DFT results

Within ωB97M-V/C-PCM//B3LYP-D4, water-induced Sn–O bond scission in aqueous Sn(OH)2F-OSn(OH)3 (a molecular model of SnO2) (hydrolysis in pure water, 3 additional explicit water molecules) (remark: this method missed its lab check; the change with temperature is unreliable; the metal has fewer neighbors than in many solids, so may react far more easily than its film; the metal may hold too few waters; ωB97M-V's barriers on metals are below measured ones; forms with a further bridge, which can be much lower, were left out) is found to have a log10 of the Eyring rate per bond in s⁻¹ (80 °C, in pure water) of 7.0 and a log10 of the Eyring rate per bond in s⁻¹ (160 °C, in pure water) of 8.1.
The reaction C6H15OSi* + H* → C6H16OSi at a full inhibitor layer of butyl(dimethylamino)dimethylsilane (bound by SiMe2(nBu)(NMe2) + H* → SiC6H15* + C2H7N; 2.7 per nm²) on a-Al2O3 (7.2 OH/nm²) (surface cell area 1.11 nm²) was studied in transition-state theory on r2SCAN+rVV10 (remark: this method missed its lab check on layers' densities and losses; one patch of a glass that a learned potential made; the slab has a lower form), where its log10 of the net rate per site in s⁻¹, ignoring competing reactions (150 °C) equals 2.7, its log10 of the net rate per site in s⁻¹, ignoring competing reactions (250 °C) equals 6.0, its log10 of the net rate per site in s⁻¹, ignoring competing reactions (350 °C) equals 8.1 and its log10 of the net rate per site in s⁻¹, ignoring competing reactions (450 °C) equals 9.6.
C on N's site in BN in F-43m (charge -1) was studied in r²SCAN (remark: such values missed their lab check, which had only other elements), where its initial-state B 1s binding-energy shift from the perfect crystal (mean over 4 atoms 1.6 Å from the defect's centre) equals -1.90 eV.
Al-substituted Ga0.75Sc0.25N in the rocksalt structure (Al cation-site fraction 16.7%) (fully relaxed Ga28Sc12Al8N48 supercell, one special quasi-random structure) was studied in GGA-PBEsol, where its lattice constant a equals 4.266 Å.
Within r2SCAN+rVV10, a Cl atom (bonded to Si, and to Ni of the surface) of intact adsorbed SiMe3Cl on clean NiSi(010) (Pnma setting, b the shortest axis) (coverage = 0.89/nm2) (remark: the thin slab distorts; the surface is metastable, as it has a lower form; at best metastable, as a reacted form is lower) is found to have a bond length Cl-Si of 2.13 Å, a bond length Cl-Ni (to the surface) of 2.44 Å and a height above the adsorbate-free surface's top heavy atom of 2.5 Å.
Within r2SCAN+rVV10//rev-vdW-DF2, *CH3C → *CH2C + *H on the Al/Sc-terminated Al3Sc(111) facet (remark: not checked against measurements) is found to have a reaction energy (each species adsorbed separately) of -0.12 eV.
Within HSE, the Fe interstitial in boron carbide in Cm (remark: a lower state may be missing; this method missed its lab check on levels) is found to have an emission width at 300 K (hole capture at charge 0) of 0.42 eV.
gaseous SiF2(OtBu)⁺ (singlet, cation of: (tert-butoxo)difluorosilicon) was studied in ωB97X-D3(BJ), where its Hirshfeld charge on the Si atom equals 0.96 e, its Hirshfeld charge on each F atom equals -0.09 e and its Hirshfeld charge on the tert-butoxo ligand equals 0.22 e.
the elementary step AlH2I* + * → AlH2* + I* on Mo(110) was studied in r2SCAN+rVV10//rev-vdW-DF2 (remark: this method puts whole depositions too far uphill; a bond is so stretched that an adsorbate may be little more than its pieces), where its reaction energy (each species adsorbed separately) equals -0.20 eV.
Within GGA-PBEsol, the band of the bend of OH bonded to three Zn (the higher in wavenumber of 2 such; 9 modes per cell) on hydroxylated wurtzite ZnO(0001) surface at a bridging OH coverage of 5.6 nm⁻² (1.1 nm² surface cell) (remark: not checked against measurements; the slab has an unscreened polarization field) is found to have an infrared intensity (per cell, field normal to the surface) of 5.1 km/mol.
The band of the bend of OH bonded to Si (mixed with the Si-O stretch of OH bonded to Si; the lower in wavenumber of 2 such; 3 modes per cell) at the reacting site before the step O-H* + Si(nPr)Cl3 → O-SiCl3* + C3H8 on α-cristobalite SiO2(101) surface with 4.9 single silanol groups per nm² (1.6 nm² surface cell) was studied in r2SCAN+rVV10 (remark: such values missed their lab check in r2SCAN+rVV10), where its harmonic wavenumber (intensity-weighted mean) equals 912 cm-1 and its harmonic wavenumber with D in place of H equals 779 cm-1.
an isolated pair of neutral Ni and Pb atoms (lowest electronic state found, the interaction energy over the bare nuclei's repulsion) was studied in scalar-relativistic r2SCAN (remark: not checked against measurements; lacks spin-orbit coupling, which matters here), where its screening function (1.6 Å apart) equals 0.000523, its screening function (1.8 Å apart) equals 0.000131, its screening function (2 Å apart) equals -5.43e-05 and its screening function (2.2 Å apart) equals -0.000136.
Within HSE06 on r2SCAN geometries, a Ga atom (bonded to 5 O at 1.86 to 2.14 Å) in amorphous InGaZnO4 (defect-free, quenched sample 7) (remark: such values missed their lab check; a learned potential made the glass) is found to have a quadrupole coupling C_Q of ⁷¹Ga of 20.2 MHz.
Interstitial H (charge -1; 1.9 Å into the Si from the interface; nearest its centre are H at 0.0 Å, Si at 1.7 Å and Si at 1.8 Å) in a stack of Si4O5N2 on Si(001) was studied in PBEsol on HSE06 geometries (remark: atoms' shifts narrowly missed their lab check; one small model of the interface), where its initial-state Si 2p binding-energy shift caused by the defect (one atom 1.7 Å from the defect's centre) equals -0.74 eV, its initial-state Si 2p binding-energy shift caused by the defect (one atom 1.8 Å from the defect's centre) equals -0.49 eV, its initial-state N 1s binding-energy shift caused by the defect (one atom 2.2 Å from the defect's centre) equals -0.98 eV, its initial-state Si 2p binding-energy shift caused by the defect (one atom 2.5 Å from the defect's centre, the lower in value of 2 sorts there) equals -0.52 eV, its initial-state Si 2p binding-energy shift caused by the defect (mean over 2 atoms 2.5 Å from the defect's centre, the higher in value of 2 sorts there) equals -0.41 eV and its initial-state Si 2p binding-energy shift caused by the defect (one atom 2.6 Å from the defect's centre, the lower in value of 2 sorts there) equals -0.51 eV.
a free-standing HfO2 slab (parent phase: polar orthorhombic Pca21, orientation: (101), cation layers: 8) (polar along c, peroxide formed by adding 1 O to each face of the 36 Å² cell) was studied in r2SCAN+rVV10 (remark: not checked against measurements; includes the effect of the field from its faces' net charge; it may have no barrier to the lower form; only metastable), where its excess stress per face along the cell's 5.01 Å edge (positive if tensile) equals -4.61 N/m, its excess stress per face perpendicular to the cell's 5.01 Å edge (positive if tensile) equals 2.00 N/m and its magnitude of the shear excess stress per face along the cell's 5.01 Å edge equals 0.56 N/m.
The 12 O atoms (those within 4 Å of the defect) at an O vacancy (charge 0; the missing O was bonded to 3 In; nearest metals In at 1.7 Å, In at 2.1 Å, In at 2.3 Å, In at 3.3 Å and In at 4.0 Å) in a-In2O3 was studied in r²SCAN (remark: not checked against measurements; a learned potential made the glass; the structure isn't a minimum in HSE06; it may ionize in a larger cell), where its mean initial-state O 1s binding-energy shift (relative to the same atoms without the defect) equals 0.08 eV.
Within DD-RSH-CAM, the Mg interstitial in hexagonal cadmium sulphide (remark: a further charge may be stable; a lower state may be missing; this method missed its lab check) is found to have a highest stable charge of 2 e and a lowest stable charge of 0.00 e.
Within r²SCAN, Sr2N in R-3m (r2SCAN structure) (remark: without dispersion, so weakly bound layers or chains may lie too far apart) is found to have a ballistic conductance per area (across the (0001) plane) of 0.0733 ×10¹⁵ S/m², a ballistic conductance per area (across the (10-10) plane) of 0.249 ×10¹⁵ S/m², a ballistic conductance per area (across the (11-20) plane) of 0.250 ×10¹⁵ S/m² and a ballistic conductance per area (across the (10-11) plane) of 0.247 ×10¹⁵ S/m².
Within PBEsol on r2SCAN geometries, Zr substituting for Al at the (110) antiphase boundary in ruthenium aluminide in Pm-3m (1/2[1-11] shift, after a sideways translation away from the ideal geometry) (remark: not checked against measurements) is found to have a segregation energy (on the site nearest the fault plane, negative if bound) of -0.131 eV.
B-doped polar orthorhombic Hf0.5Zr0.5O2 (Pca2₁) with B on 6.25% of cation sites and charge-compensating vacancies on 1.56% of O sites (fully relaxed Hf15Zr15B2O63 supercell, one special quasi-random structure) was studied in HSE (remark: not checked against measurements), where its mean optical permittivity equals 4.39.
Within GGA-PBEsol, bcc W Σ3(111)[1-10] STGB (interstitial B at the boundary) (1 B atom per 0.17 nm² of GB, loaded normal to the GB at 0 K, lateral dimensions fixed, 30-site bicrystal, minimum width 4.5 Å, GB spacing 14 Å, strain relative to the clean bicrystal length, tension positive) is found to have a normal stress (at 0% strain) of -6.9 GPa, a normal stress (at 3% strain) of 8.0 GPa, a normal stress (at 6% strain) of 19.6 GPa, a normal stress (at 9% strain) of 28.3 GPa, a normal stress (at 12% strain) of 34.4 GPa and a normal stress (at 15% strain) of 39.1 GPa.
Within BEEF-vdW on rescaled rev-vdW-DF2 geometries, bromine replacing one tantalum atom 3.3 Å below the nitrogen-terminated (10-11) face of ε-phase TaN (remark: the same calculation in rev-vdW-DF2 missed its lab check on pure metals) is found to have a substitution energy (Br taken from gaseous HBr minus ½ H2, Ta returned to solid Ta) of 6.94 eV.
Within RPBE, the Σ35 (513)[11-2] symmetric tilt grain boundary in fluorite NiSi2 (remark: not checked against measurements; a lower structure may exist) is found to have a grain boundary energy of 0.768 J/m².
Within r2SCAN+rVV10, Sn on Se's site in free-standing monolayer 2H-MoSe2 (remark: such values missed their lab check) is found to have a transition level above valence band (-1/-2) of 1.93 eV, a transition level below conduction band (-1/-2) of -0.36 eV and a transition level relative to the vacuum level (-1/-2) of -3.65 eV.
The reaction Al* + pyridine(g) → Al(py)* (py = pyridine) at a top Al atom (originally bonded to 4 F and 2 O) on a-AlOF (rebuilt surface structure, A_cell = 1.39 nm²) was studied in HSE06-D3(BJ)//r2SCAN+rVV10 (remark: not checked against measurements; a state may be metastable; one site of one small amorphous model), where its reaction energy of the ligand's uptake equals -1.42 eV.
the elementary step CH3C(CH)CH3* + * → CH3C(C)CH3* + H* on Ru(0001) was studied in harmonic transition-state theory on r2SCAN+rVV10//rev-vdW-DF2 (remark: the same calculation in rev-vdW-DF2 missed its lab check on barriers), where its log10 of the forward rate constant in s⁻¹ (200 °C) equals 12.7, its log10 of the forward rate constant in s⁻¹ (300 °C) equals 12.8, its log10 of the forward rate constant in s⁻¹ (400 °C) equals 12.9 and its log10 of the backward rate constant in s⁻¹ (300 °C, per site at unit coverages) equals 7.2.
Within HSE06-D3//r2SCAN+rVV10, Co(CO)3(NO) on Si(100)-(2×1) with each dimer atom capped by a single H (molecular adsorbate, areal density 0.85 nm⁻²) (remark: not checked against measurements; at best metastable, as a reacted form is lower in r2SCAN+rVV10) is found to have an adsorption energy (negative if bound) of -0.40 eV.
An O atom (bonded to 2 In and 2 Ga; 3.67 Å from the defect) at interstitial H (charge -1; as H on metal; nearest metals Ga at 1.8 Å, In at 2.0 Å, In at 2.7 Å, In at 3.0 Å and Ga at 3.0 Å) in amorphous 2:2:1 indium-gallium-zinc oxide was studied in r²SCAN (remark: such values missed their lab check; a learned potential made the glass; usually not the lowest form at this charge), where its quadrupole coupling C_Q of ¹⁷O equals -2.46 MHz and its field-gradient asymmetry η equals 0.43.
Within collision-limit rate theory on r2SCAN-D4//ωB97X-D3(BJ), the gas-phase ligand exchange TiCl4 + AlH(CH3)2 → TiHCl3 + Al(CH3)2Cl (remark: not checked against measurements; no saddle was found, and the real rate may be far lower) is found to have a log10 of an upper bound on the rate constant in cm³ molecule⁻¹ s⁻¹ (100 °C, high-pressure limit) of -10.2, a log10 of an upper bound on the rate constant in cm³ molecule⁻¹ s⁻¹ (200 °C, high-pressure limit) of -9.9, a log10 of an upper bound on the rate constant in cm³ molecule⁻¹ s⁻¹ (300 °C, high-pressure limit) of -9.8 and a log10 of an upper bound on the rate constant in cm³ molecule⁻¹ s⁻¹ (400 °C, high-pressure limit) of -9.6.
Within rev-vdW-DF2, Zr5Al4 in P6_3/mcm is found to have a shortest Al-Al distance of 2.881 Å, a shortest Al-Zr distance of 2.844 Å and a shortest Zr-Zr distance of 2.881 Å.
the sublimation 1/2 Ni2(C5H5)2(CO)2(s) → NiC6H5O(g) (molecular crystal, space group P-1, 4 formula units per primitive cell, an ordered model of a disordered crystal) was studied in r2SCAN+rVV10//rev-vdW-DF2 (remark: the same calculation in rev-vdW-DF2 missed its lab check on differences between like compounds), where its static sublimation energy (no vibrations) equals 175.0 kJ/mol and its sublimation enthalpy at 298 K (estimated as the static energy minus 2RT) equals 170.0 kJ/mol.
Pt2CdZn in P4/mmm (r2SCAN lattice parameters and atomic positions) was studied in LAK + Boltzmann transport with a constant mean free path (remark: the same calculation in r2SCAN missed its lab check), where its apparent carrier density from the size of the mean Hall coefficient at 295 K equals 4.36 ×10²² cm⁻³ and its Hall mobility at 295 K per nm of mean free path equals 1.24 cm²/(V s).